| Compound | Case | Theory | Remark | C_Q(⁶⁷Zn) [MHz] | η$_Q$ |
|---|---|---|---|---|---|
| amorphous phase of InGaZnO$_4$ (270 K/ps quench) | Zn atom (with a share of the trapped electrons; neighbours O at 1.89, 1.94 and 2.07 Å; nearest metal In at 2.50 Å; 3.5 Å from the defect) at interstitial H (charge -1; as a hydroxyl; nearest metals Ga at 2.5 Å, Zn at 2.6 Å, Ga at 2.6 Å, In at 2.8 Å and Ga at 3.0 Å) | HSE06 on r2SCAN geometries | such values missed their lab check; a learned potential made the glass; metals trap two of the electrons, and in HSE06 such forms are almost never as stable as charge +1; includes a lasting rearrangement of the glass | 22.9 | 0.17 |